## alpha-Al2O3 (R-3c), F on O's site next to a vacancy of Al, charge -1, spin 1/2, about C1 symmetry, nucleus: Al with 6 O at 1.85 to 1.97 Å, 4.01 Å from the atom with the most spin
hybrid DFT (HSE06) results
remark: the isotropic part lacks core polarization
isotropic hyperfine parameter a for ²⁷Al: 5.03 MHz
b(²⁷Al) = (A_∥ − A_iso)/2: 1.77 MHz

## wurtzite AlN (P63mc), As on N's site, charge +1, spin 1/2, about C3v symmetry, nucleus: Al with 4 N at 1.90 to 1.91 Å, 3.13 Å from the atom with the most spin
hybrid DFT (HSE06) results
remark: the isotropic part lacks core polarization
isotropic hyperfine parameter a for ²⁷Al: 4.52 MHz
b(²⁷Al) = (A_∥ − A_iso)/2: 0.21 MHz